DFT results

Within DFT (r2SCAN), hexagonal B4 Co1 Mg1 (P6/mmm) is found to have a volume per atom of 8.5 A^3/atom.
orthorhombic perovskite YGaO₃ was studied in hybrid DFT (HSE06), where its calculated smallest direct band-gap energy Eg,dir equals 5.82 eV.
Within DFT (r2SCAN), the (1 1 0) cubic Au4 Mg1 Y1 surface (F-43m) is found to have a work function Φ of 3.93 eV.
Within r2SCAN's bands fitted to HSE06's (with spin-orbit coupling), cubic ordered CdTe₀.₈₇₅Se₀.₁₂₅ (F-43m) is found to have an input bandgap (HSE06+SOC) of 1.12 eV.